Simulation summary

* c-BN, F atom occupying a N lattice site, growth conditions chosen to minimise the dopant's formation energy, chemical potentials of -4 eV (F) and -2.63 eV (N) referenced to the elements: r2SCAN with HSE06 band edges (remark: not checked against measurements) E_f(q = +2, EF = E_VBM) -0.93 eV, E_f(q = +1, EF = E_VBM) 3.04 eV, E_f(q = 0, EF = E_VBM) 7.94 eV, ΔHf (EF = E_VBM + Eg/2) 4.86 eV
* O2 molecule at an interstitial site in amorphous InGaZnO with an In:Ga:Zn ratio of 5:1:3, void-adjacent site where it sits as triplet O2 in charge state 0, neither O bonded to a metal, EF at the CBM, relative to O2 gas: HISS (remark: a learned potential made the glass; not checked against measurements, and a related check on crystals missed; without dispersion; one site in one model; includes a lasting rearrangement of the glass) charged-state formation energy (q = -2) -0.27 eV